At the rev-vdW-DF2 level, the surface step TaF5* + AlCl3* → AlCl3F* + TaF4* on the aluminum-terminated (110) face of Al3Ta shows a r(Ta···F) of the scissile bond in the transition structure of 2.83 angstrom, a fluorine-aluminum distance in the activated complex (bond being formed) of 2.62 angstrom, an imaginary frequency of the transition state (magnitude, rigid slab) of 119 1/cm, a net adsorbate charge at the transition state from Bader analysis of -3.32 e and a zero-point energy contribution to the forward activation barrier of -0.02 eV.